Simulation summary

Crystal & System & Functional & Remark & Result \\
\hline
bond scission in SiFI3* yielding SiFI2* + I* on Si-terminated HfSi(210) (axes chosen so that b < c < a) & - & RPBE//rev-vdW-DF2 & not checked against measurements; an adsorbate has partly split & energy change of the surface reaction, each species adsorbed on its own -0.81 eV \\
reaction SiH3N(CH3)2* → N(CH3)2* + SiH3* on Si-terminated IrSi(011) (axes b < a < c) precovered with 19.1 Ir per nm² & supercell area of 1.57 nm² & rev-vdW-DF2 & this method missed its lab check on clean surfaces' barriers; only an estimate, as no saddle converged; a reactant or product has no intact minimum; further bonds break past the saddle & energy of the activated complex relative to the reactant in the gas phase -1.53 eV \\